Relaxed structures from a DFT study of interstitial H near the interface of SiO2 on 4H-SiC(11-20)

They can include metastable forms and reference structures, such as a clean host or a free molecule. Learned potentials proposed many of the starting structures, and made any amorphous part.

A periodic cell (C80H5O57Si106, charge +1), relaxed in HSE06:
248
Lattice="10.6618 0 0 0 10.0772 0 0.455 0.5969 26.1351" pbc="T T T"
Si 2.797 0.147 0.648
C 2.799 2.07 0.648
C 8.104 2.109 0.553
C 6.416 9.513 0.619
Si 8.119 0.204 0.73
Si 4.577 5.172 0.731
C 4.553 7.063 0.66
C 10.052 7.214 0.747
Si 6.347 7.612 0.668
Si 1.008 2.627 0.805
Si 6.331 2.72 0.788
C 0.936 4.524 0.806
C 6.341 4.589 0.843
Si 9.927 5.346 0.806
C 1.079 9.504 0.768
Si 1.175 7.661 0.907
Si 5.457 0.137 2.17
Si 0.13 0.16 2.236
Si 3.7 2.658 2.211
Si 9.021 2.72 2.157
C 7.28 7.099 2.227
Si 9.055 7.763 2.239
C 3.685 9.604 2.208
C 9.02 9.648 2.242
C 0.113 2.043 2.288
C 5.465 2.025 2.274
C 3.694 4.541 2.255
C 9.035 4.611 2.287
Si 1.923 5.153 2.301
Si 7.26 5.216 2.323
Si 3.73 7.7 2.253
C 1.995 7.021 2.383
C 8.142 2.076 3.737
C 6.372 9.604 3.731
Si 2.816 0.154 3.755
Si 8.14 0.183 3.766
C 2.806 2.045 3.761
Si 1.025 2.667 3.803
Si 6.363 2.67 3.79
C 1.033 4.548 3.829
C 6.364 4.559 3.826
Si 4.596 5.188 3.784
Si 9.929 5.202 3.812
C 4.631 7.086 3.776
C 9.934 7.103 3.786
Si 1.053 7.708 3.827
Si 6.396 7.721 3.766
C 1.044 9.597 3.77
Si 0.155 0.154 5.307
Si 5.486 0.153 5.284
C 0.147 2.043 5.331
C 5.483 2.045 5.326
Si 3.707 2.669 5.296
Si 9.037 2.679 5.296
C 3.711 4.559 5.322
C 9.042 4.566 5.338
Si 1.939 5.19 5.336
Si 7.268 5.195 5.335
C 1.949 7.084 5.347
C 7.279 7.09 5.309
Si 3.724 7.709 5.303
Si 9.048 7.721 5.313
C 3.713 9.597 5.295
C 9.037 9.611 5.304
Si 8.157 0.157 6.838
C 2.823 2.044 6.838
C 8.154 2.051 6.846
Si 1.047 2.671 6.85
Si 4.613 5.191 6.845
C 4.619 7.083 6.836
C 9.947 7.09 6.849
Si 6.392 7.712 6.835
C 1.052 9.599 6.845
C 6.383 9.6 6.83
Si 2.828 10.227 6.829
Si 6.381 2.671 6.852
C 1.054 4.558 6.87
C 6.385 4.56 6.869
Si 9.943 5.195 6.856
Si 1.06 7.711 6.86
C 0.162 2.046 8.387
C 5.497 2.045 8.397
Si 3.723 2.668 8.358
Si 9.051 2.673 8.382
C 3.728 4.555 8.388
C 9.06 4.561 8.392
Si 1.955 5.192 8.388
Si 7.287 5.193 8.385
C 1.96 7.085 8.389
C 7.29 7.086 8.373
Si 3.734 7.706 8.36
Si 9.063 7.713 8.376
C 3.725 9.594 8.368
C 9.052 9.603 8.377
Si 0.166 10.23 8.375
Si 5.499 10.227 8.367
C 2.83 2.033 9.893
C 8.165 2.047 9.936
Si 1.052 2.672 9.907
Si 6.398 2.67 9.924
C 1.075 4.558 9.93
C 6.406 4.558 9.931
Si 4.636 5.188 9.905
Si 9.961 5.192 9.911
C 4.638 7.076 9.887
C 9.967 7.087 9.91
Si 1.076 7.709 9.913
Si 6.412 7.709 9.9
C 1.059 9.598 9.915
C 6.393 9.598 9.909
Si 2.835 10.214 9.896
Si 8.168 10.23 9.91
C 10.824 2.057 11.444
Si 3.744 2.661 11.374
Si 7.314 5.191 11.447
C 1.982 7.081 11.444
C 7.329 7.086 11.432
Si 3.753 7.689 11.404
Si 9.1 7.72 11.442
C 3.736 9.578 11.434
C 9.055 9.609 11.448
Si 5.501 10.224 11.438
Si 10.832 10.234 11.445
C 5.513 2.045 11.486
Si 9.057 2.673 11.469
C 3.749 4.537 11.457
C 9.085 4.56 11.453
Si 1.976 5.193 11.452
C 2.776 1.989 12.89
C 4.703 7.017 12.886
Si 6.448 7.72 12.944
Si 1.046 2.695 12.958
Si 6.436 2.668 13.027
C 6.438 4.549 13.015
C 1.134 4.591 13.021
Si 4.677 5.159 12.965
Si 9.998 5.216 12.959
C 10.004 7.097 12.981
Si 1.122 7.716 12.989
C 1.058 9.591 12.982
C 6.365 9.614 12.976
Si 2.824 10.17 12.959
Si 8.151 10.221 12.988
C 8.188 2.043 13.069
Si 3.779 2.717 14.125
C 10.864 2.01 14.449
Si 3.898 7.642 14.383
Si 9.15 2.731 14.544
C 9.103 4.606 14.48
Si 7.355 5.282 14.486
C 7.322 7.143 14.496
C 2.115 7.166 14.525
Si 9.087 7.701 14.506
C 3.76 9.484 14.458
C 9.056 9.555 14.457
Si 5.49 10.167 14.55
Si 10.77 10.218 14.48
C 5.388 2.006 14.595
C 3.768 4.46 14.631
Si 1.999 5.29 14.586
H 0.72 2.33 15.361
H 8.576 9.927 15.37
O 4.8 7.227 15.709
O 0.98 4.935 15.807
O 6.498 4.959 15.837
O 9.808 6.945 15.808
O 6.236 9.439 15.813
O 0.62 9.465 15.835
O 3.094 9.48 15.755
O 5.534 2.63 15.88
Si 10.051 5.331 15.913
Si 1.822 8.393 15.944
Si 5.079 4.223 16.038
Si 6.332 7.792 15.959
O 8.666 2.382 16.074
O 9.533 4.615 17.257
O 1.694 7.586 17.32
Si 9.424 2.988 17.39
O 6.93 7.445 17.416
O 10.897 2.311 17.464
O 4.503 4.54 17.485
H 0.696 2.194 18.3
O 8.57 2.672 18.689
Si 1.727 7.762 18.928
Si 7.143 8.058 18.914
O 8.586 8.791 18.954
Si 4.571 4.193 19.064
O 3.293 8.033 19.203
O 5.846 8.998 19.163
O 3.805 2.816 19.283
O 0.607 8.873 19.3
O 6.095 4.032 19.543
O 3.713 10.431 19.575
O 1.421 6.431 19.799
O 3.801 5.324 19.893
Si 4.386 9.014 19.853
Si 9.817 9.245 19.917
O 9.676 0.752 20.087
O 7.177 6.978 20.1
Si 9.003 2.19 20.161
Si 3.227 1.693 20.258
O 1.622 1.911 20.272
O 10.102 3.183 20.808
Si 2.487 5.67 20.77
O 7.614 2.28 20.963
Si 6.727 3.632 20.986
Si 0.944 2.952 21.326
O 1.755 4.348 21.323
O 9.737 8.634 21.396
O 4.519 8.674 21.42
O 7.646 4.85 21.466
Si 7.163 6.373 21.601
O 3.669 1.698 21.801
O 5.535 3.413 22.024
O 3.012 6.58 22.006
O 5.662 6.448 22.19
Si 4.369 7.39 22.392
O 8.169 7.065 22.647
Si 4.864 2.159 22.771
O 1.018 2.318 22.818
Si 8.998 8.434 22.81
O 5.873 0.946 23.009
O 7.962 9.608 23.162
O 4.352 7.904 23.913
Si 7.161 0.685 23.95
O 8.057 2.031 23.985
O 10.136 8.317 23.96
O 10.03 3.759 24.078
O 4.35 2.685 24.183
Si 0.85 3.141 24.2
O 2.195 4.052 24.392
O 7.593 4.56 24.472
Si 8.64 3.302 24.79
Si 3.584 3.644 25.198
Si 3.948 8.345 25.398
Si 10.309 8.979 25.417
O 6.469 10.467 25.411
Si 7.776 5.783 25.541
O 7.454 7.399 25.479
O 3.865 9.978 25.513
O 4.337 5.046 25.551
O 0.975 9.949 25.559
O 9.156 10.108 25.55
O 0.761 2.449 25.664
O 9.383 5.631 25.711
O 2.468 7.73 25.728
H 6.015 2.888 25.753
H 1.912 5.514 26.065

A periodic cell (C80H5O57Si106, net moment 1 μB), relaxed in HSE06:
248
Lattice="10.6618 0 0 0 10.0772 0 0.455 0.5969 26.1351" pbc="T T T"
C 8.1 2.116 0.543
Si 2.794 0.153 0.637
C 2.797 2.076 0.632
C 6.413 9.519 0.611
Si 8.116 0.21 0.723
Si 4.571 5.179 0.723
C 4.547 7.07 0.65
C 10.048 7.222 0.74
Si 6.341 7.619 0.661
Si 1.005 2.635 0.792
Si 6.327 2.726 0.779
C 0.931 4.531 0.795
C 6.336 4.596 0.833
Si 9.921 5.354 0.799
C 1.075 9.512 0.757
Si 1.171 7.669 0.898
Si 9.016 2.727 2.149
Si 5.451 0.144 2.161
Si 0.125 0.168 2.228
Si 3.694 2.665 2.2
C 3.687 4.548 2.244
C 7.274 7.106 2.217
Si 3.724 7.707 2.245
Si 9.049 7.77 2.232
C 3.678 9.611 2.197
C 9.015 9.655 2.233
C 5.459 2.033 2.262
C 0.108 2.05 2.275
C 9.029 4.618 2.277
Si 1.916 5.16 2.293
Si 7.254 5.223 2.316
C 1.989 7.029 2.373
Si 2.809 0.162 3.747
C 2.798 2.054 3.747
C 8.135 2.084 3.725
C 6.364 9.612 3.72
Si 8.133 0.191 3.759
Si 1.018 2.675 3.794
Si 6.355 2.677 3.782
C 1.025 4.557 3.818
C 6.357 4.567 3.815
Si 4.588 5.196 3.778
Si 9.921 5.21 3.806
C 4.623 7.094 3.766
C 9.926 7.111 3.776
Si 1.046 7.716 3.82
Si 6.389 7.728 3.759
C 1.036 9.604 3.76
Si 0.146 0.162 5.301
Si 5.477 0.161 5.278
C 0.138 2.052 5.317
C 5.474 2.053 5.313
Si 3.698 2.677 5.289
Si 9.028 2.687 5.289
C 3.702 4.567 5.311
C 9.032 4.574 5.327
Si 1.93 5.198 5.33
Si 7.258 5.203 5.33
C 1.939 7.092 5.337
C 7.27 7.098 5.299
Si 3.715 7.718 5.298
Si 9.039 7.729 5.307
C 3.704 9.606 5.284
C 9.027 9.62 5.293
Si 2.818 0.16 6.825
Si 8.146 0.166 6.832
C 2.813 2.054 6.824
C 8.143 2.06 6.832
Si 1.037 2.679 6.842
Si 6.369 2.679 6.846
Si 4.601 5.199 6.842
C 4.608 7.093 6.826
C 9.936 7.099 6.838
Si 6.38 7.721 6.83
C 1.041 9.608 6.835
C 6.372 9.609 6.819
C 1.043 4.568 6.858
C 6.373 4.569 6.858
Si 9.932 5.203 6.85
Si 1.05 7.72 6.855
C 0.15 2.055 8.371
C 5.485 2.054 8.383
Si 3.709 2.676 8.358
Si 9.038 2.682 8.375
C 3.716 4.565 8.376
C 9.046 4.57 8.379
Si 1.943 5.2 8.383
Si 7.272 5.201 8.382
C 1.948 7.094 8.379
C 7.278 7.095 8.362
Si 3.722 7.716 8.358
Si 9.051 7.723 8.37
C 3.712 9.603 8.359
C 9.039 9.612 8.367
Si 0.154 10.24 8.371
Si 5.486 10.237 8.363
C 2.822 2.047 9.881
C 8.148 2.057 9.918
Si 1.047 2.681 9.896
Si 6.377 2.678 9.923
C 1.06 4.569 9.917
C 6.39 4.566 9.918
Si 4.617 5.194 9.908
Si 9.947 5.2 9.904
C 4.623 7.086 9.878
C 9.953 7.096 9.898
Si 1.063 7.719 9.909
Si 6.396 7.718 9.895
C 1.046 9.608 9.906
C 6.377 9.607 9.899
Si 2.823 10.231 9.897
Si 8.152 10.241 9.905
C 10.807 2.067 11.421
Si 3.716 2.666 11.407
C 3.732 4.548 11.444
C 9.066 4.569 11.436
Si 1.967 5.201 11.446
Si 7.289 5.197 11.445
C 1.967 7.09 11.432
C 7.313 7.095 11.42
Si 3.741 7.7 11.405
Si 9.082 7.731 11.432
C 3.718 9.589 11.431
C 9.039 9.619 11.438
Si 5.482 10.241 11.436
Si 10.818 10.245 11.443
C 5.493 2.055 11.469
Si 9.038 2.681 11.459
C 2.779 2.015 12.873
Si 1.066 2.706 12.935
Si 9.985 5.223 12.94
C 4.686 7.02 12.875
Si 6.422 7.731 12.931
C 8.149 2.057 13.035
Si 6.381 2.675 13.034
C 1.116 4.604 13.008
C 6.413 4.559 12.999
Si 4.633 5.143 12.99
C 9.989 7.105 12.963
Si 1.109 7.723 12.981
C 1.042 9.594 12.975
C 6.347 9.622 12.967
Si 2.802 10.21 12.959
Si 8.129 10.236 12.98
C 10.753 1.982 14.311
Si 3.594 2.581 14.401
Si 3.883 7.653 14.371
C 9.038 9.56 14.448
C 5.379 2.022 14.548
Si 9.097 2.752 14.508
C 9.08 4.623 14.457
Si 7.325 5.293 14.466
C 2.095 7.167 14.515
C 7.306 7.153 14.478
Si 9.067 7.709 14.484
C 3.743 9.496 14.458
Si 5.473 10.2 14.549
Si 10.755 10.214 14.476
C 3.757 4.475 14.587
Si 2.012 5.282 14.576
H 8.554 9.927 15.361
H 2.876 2.068 15.594
O 4.79 7.237 15.697
O 5.51 2.656 15.849
O 0.964 4.92 15.796
O 6.476 4.98 15.823
O 9.802 6.956 15.784
O 3.099 9.442 15.772
O 6.224 9.447 15.805
O 0.615 9.472 15.831
Si 10.034 5.343 15.88
Si 6.319 7.803 15.939
Si 1.811 8.387 15.931
O 8.598 2.4 16.031
Si 5.043 4.245 15.988
H 0.981 2.946 17.064
O 9.499 4.637 17.229
Si 9.424 3.003 17.307
O 1.68 7.575 17.309
O 10.923 2.388 17.362
O 6.932 7.456 17.399
O 4.49 4.546 17.461
O 8.644 2.583 18.621
Si 1.738 7.753 18.911
Si 7.157 8.062 18.892
O 8.602 8.793 18.944
Si 4.577 4.191 19.029
O 3.302 8.04 19.185
O 5.863 8.999 19.159
O 3.784 2.835 19.282
O 0.62 8.853 19.309
O 6.106 4.015 19.505
O 3.756 10.443 19.559
O 1.447 6.414 19.78
Si 4.399 9.016 19.835
O 3.84 5.331 19.886
Si 9.832 9.228 19.917
O 9.694 0.723 20.146
Si 9.055 2.176 20.117
O 7.19 6.989 20.09
Si 3.236 1.69 20.248
O 1.64 1.851 20.319
O 10.128 3.188 20.777
Si 2.512 5.655 20.75
O 7.654 2.29 20.903
Si 6.755 3.628 20.942
Si 0.962 2.934 21.304
O 1.789 4.326 21.3
O 7.659 4.856 21.431
O 9.741 8.583 21.386
O 4.521 8.668 21.405
Si 7.167 6.373 21.584
O 3.707 1.698 21.788
O 5.581 3.411 22.004
O 3.018 6.568 21.996
O 5.667 6.446 22.179
Si 4.372 7.386 22.376
O 8.157 7.057 22.655
Si 4.893 2.17 22.752
O 1.009 2.329 22.815
Si 9 8.419 22.8
O 5.894 0.952 23.004
O 7.978 9.608 23.152
Si 7.179 0.686 23.941
O 4.347 7.903 23.9
O 8.074 2.034 23.977
O 10.134 8.311 23.957
O 10.03 3.781 24.077
O 4.368 2.709 24.16
Si 0.848 3.154 24.188
O 2.197 4.059 24.383
O 7.59 4.564 24.464
Si 8.642 3.311 24.782
Si 3.588 3.65 25.18
Si 3.944 8.349 25.384
Si 10.304 8.983 25.41
O 6.474 10.473 25.399
O 4.333 5.055 25.541
Si 7.769 5.79 25.531
O 7.446 7.406 25.47
O 0.968 9.955 25.549
O 3.862 9.983 25.501
O 9.151 10.112 25.542
O 0.757 2.458 25.652
H 6.013 2.893 25.743
O 9.376 5.644 25.703
O 2.462 7.738 25.717
H 1.906 5.522 26.055

A periodic cell (C80H5O57Si106, charge -1), relaxed in HSE06:
248
Lattice="10.6618 0 0 0 10.0772 0 0.455 0.5969 26.1351" pbc="T T T"
C 8.103 2.12 0.547
Si 2.796 0.156 0.641
C 2.8 2.079 0.634
C 6.416 9.523 0.615
Si 8.118 0.214 0.728
Si 4.574 5.182 0.728
C 4.549 7.073 0.652
C 10.05 7.226 0.742
Si 6.343 7.623 0.666
Si 1.007 2.638 0.795
Si 6.329 2.73 0.783
C 0.933 4.535 0.798
C 6.339 4.6 0.837
Si 9.924 5.358 0.804
C 1.077 9.515 0.76
Si 1.173 7.673 0.902
Si 5.454 0.148 2.167
Si 0.128 0.171 2.233
Si 3.696 2.668 2.205
Si 9.018 2.73 2.155
C 3.69 4.552 2.246
C 7.277 7.109 2.22
Si 3.726 7.711 2.25
Si 9.052 7.774 2.237
C 3.681 9.614 2.199
C 9.018 9.659 2.236
C 5.461 2.036 2.264
C 0.111 2.054 2.276
C 9.032 4.622 2.28
Si 1.918 5.163 2.298
Si 7.256 5.227 2.321
C 1.992 7.032 2.375
C 2.801 2.057 3.749
C 8.137 2.087 3.726
C 6.367 9.615 3.723
Si 2.812 0.165 3.754
Si 8.136 0.194 3.766
Si 1.02 2.678 3.799
Si 6.358 2.68 3.788
C 1.028 4.56 3.82
C 6.359 4.571 3.817
Si 4.59 5.199 3.784
Si 9.923 5.213 3.812
C 4.626 7.097 3.768
C 9.929 7.114 3.778
Si 1.049 7.719 3.826
Si 6.392 7.732 3.766
C 1.039 9.608 3.761
Si 0.149 0.166 5.307
Si 5.48 0.164 5.286
C 0.14 2.055 5.316
C 5.477 2.056 5.314
Si 3.7 2.68 5.296
Si 9.031 2.69 5.295
C 3.705 4.571 5.313
C 9.035 4.578 5.329
Si 1.932 5.201 5.337
Si 7.26 5.205 5.337
C 1.942 7.095 5.338
C 7.273 7.101 5.3
Si 3.718 7.721 5.305
Si 9.042 7.732 5.315
C 3.706 9.609 5.286
C 9.03 9.623 5.295
Si 2.82 0.163 6.834
Si 8.149 0.169 6.84
C 2.816 2.057 6.825
C 8.145 2.062 6.832
Si 1.038 2.682 6.849
C 4.611 7.095 6.827
C 9.939 7.102 6.84
Si 6.383 7.723 6.838
C 1.044 9.61 6.835
C 6.374 9.611 6.821
Si 6.371 2.682 6.854
C 1.046 4.571 6.859
C 6.376 4.571 6.859
Si 4.603 5.201 6.85
Si 9.934 5.205 6.858
Si 1.053 7.723 6.863
C 0.152 2.059 8.367
C 5.487 2.057 8.383
Si 3.711 2.678 8.368
Si 9.041 2.683 8.383
C 3.719 4.567 8.377
C 9.049 4.572 8.38
Si 1.945 5.202 8.393
Si 7.275 5.202 8.391
C 1.951 7.097 8.379
C 7.28 7.097 8.363
Si 3.724 7.718 8.366
Si 9.054 7.726 8.379
C 3.714 9.606 8.361
C 9.042 9.614 8.368
Si 0.157 10.244 8.38
Si 5.489 10.24 8.372
C 2.823 2.049 9.881
C 8.15 2.06 9.917
Si 1.045 2.681 9.908
Si 6.379 2.679 9.933
C 1.063 4.571 9.915
C 6.392 4.568 9.919
Si 4.618 5.194 9.918
Si 9.95 5.201 9.913
C 4.626 7.087 9.879
C 9.956 7.099 9.899
Si 1.066 7.722 9.918
Si 6.399 7.721 9.903
C 1.048 9.611 9.906
C 6.381 9.61 9.9
Si 2.823 10.234 9.906
Si 8.157 10.245 9.915
C 10.817 2.074 11.415
Si 3.709 2.665 11.421
C 3.732 4.549 11.445
C 9.069 4.571 11.436
C 1.969 7.089 11.432
C 7.317 7.096 11.419
Si 3.74 7.701 11.411
Si 9.087 7.736 11.442
C 3.721 9.59 11.431
C 9.043 9.622 11.439
Si 5.483 10.245 11.443
C 5.49 2.058 11.469
Si 9.049 2.678 11.47
Si 1.963 5.194 11.46
Si 7.295 5.197 11.453
Si 10.823 10.259 11.456
C 2.774 2.015 12.878
Si 9.993 5.221 12.949
C 4.69 7.02 12.874
Si 6.426 7.732 12.935
C 8.151 2.063 13.03
Si 1.027 2.669 13.006
Si 6.395 2.674 13.037
C 1.114 4.595 13.009
C 6.415 4.56 12.999
Si 4.634 5.141 12.996
C 9.993 7.108 12.965
Si 1.11 7.734 12.984
C 1.046 9.599 12.974
C 6.35 9.623 12.967
Si 2.798 10.216 12.965
Si 8.137 10.248 12.988
C 10.82 2.009 14.427
Si 3.591 2.572 14.409
Si 3.883 7.656 14.369
C 9.045 9.567 14.449
C 5.387 2.025 14.544
Si 9.17 2.718 14.505
C 9.088 4.614 14.451
Si 7.342 5.284 14.467
C 2.101 7.168 14.505
C 7.312 7.151 14.474
Si 9.075 7.72 14.49
C 3.747 9.498 14.459
Si 5.476 10.204 14.549
Si 10.756 10.289 14.473
C 3.756 4.473 14.586
Si 2.004 5.278 14.576
H 8.555 9.934 15.358
H 2.934 2.051 15.623
O 4.792 7.237 15.696
O 5.52 2.659 15.844
O 0.97 4.975 15.805
O 6.474 4.989 15.819
O 9.784 6.953 15.794
O 3.097 9.438 15.771
O 6.225 9.444 15.806
O 0.6 9.455 15.809
Si 10.037 5.335 15.878
Si 6.322 7.799 15.927
Si 1.799 8.391 15.912
O 8.548 2.412 16.011
Si 5.045 4.245 15.976
H 0.589 2.178 16.479
O 9.491 4.62 17.217
Si 9.404 2.981 17.279
O 1.685 7.587 17.305
O 10.871 2.315 17.369
O 6.926 7.458 17.399
O 4.503 4.548 17.459
O 8.629 2.642 18.634
Si 1.736 7.757 18.899
Si 7.155 8.064 18.884
O 8.599 8.796 18.948
Si 4.582 4.198 19.02
O 3.301 8.036 19.195
O 5.863 9.004 19.167
O 3.811 2.834 19.298
O 0.622 8.86 19.312
O 6.108 4.037 19.516
O 3.747 10.44 19.564
O 1.442 6.426 19.783
Si 4.396 9.017 19.833
O 3.837 5.333 19.883
Si 9.833 9.246 19.906
O 9.688 0.741 20.129
Si 9.052 2.197 20.104
O 7.187 6.994 20.089
Si 3.238 1.693 20.246
O 1.644 1.859 20.326
Si 2.51 5.662 20.741
O 10.125 3.193 20.794
O 7.657 2.298 20.913
Si 6.758 3.636 20.943
Si 0.963 2.944 21.302
O 1.787 4.338 21.307
O 7.661 4.863 21.443
O 9.744 8.614 21.386
O 4.522 8.675 21.408
Si 7.17 6.382 21.58
O 3.71 1.696 21.79
O 5.587 3.417 22.012
O 3.022 6.57 21.994
O 5.674 6.456 22.187
Si 4.372 7.39 22.373
O 8.165 7.068 22.648
Si 4.893 2.176 22.75
O 1.016 2.338 22.817
Si 9.005 8.432 22.794
O 5.894 0.958 23.011
O 7.977 9.612 23.161
Si 7.18 0.693 23.946
O 4.345 7.906 23.901
O 8.078 2.039 23.983
O 10.135 8.32 23.957
O 10.033 3.787 24.084
O 4.367 2.713 24.16
Si 0.852 3.161 24.189
O 2.2 4.069 24.389
O 7.594 4.569 24.468
Si 8.645 3.315 24.787
Si 3.591 3.654 25.183
Si 3.946 8.352 25.385
Si 10.306 8.987 25.411
O 6.476 10.48 25.404
O 4.338 5.058 25.544
Si 7.771 5.795 25.536
O 7.447 7.41 25.473
O 3.864 9.986 25.504
O 9.154 10.117 25.547
O 0.97 9.959 25.551
O 0.763 2.462 25.652
H 6.017 2.901 25.745
O 9.379 5.651 25.707
O 2.464 7.742 25.719
H 1.908 5.526 26.058
